| formula | symmetry | method | bulk modulus [GPa] |
|---|---|---|---|
| VGaO4 | C2/m | HSE12 | 142 |
| Al2VNb5 | I4/mmm | GGA-PBEsol | 167 |